Calculated properties

| crystal | space group | system | theory | adsorption energy of whole N2 in r2SCAN [eV] |
|---|---|---|---|---|
| barium indium oxide (Ba5In2O2) | C2/m | (010)-oriented surface | r2SCAN | -0.67 |
| Ba4Si2O | P2_1/m | (010)-oriented surface | r2SCAN | -1.02 |